At the r2SCAN+rVV10 level, Sn₂SiS₄ (P2₁/c, #14) shows a bulk over shear modulus of 1.54, a longitudinal sound speed of 2.95 km/s, a transverse sound speed of 1.74 km/s, a mean sound speed of 1.93 km/s, a Debye temperature of 196 K and a minimum lattice thermal conductivity of 0.42 W/(m K).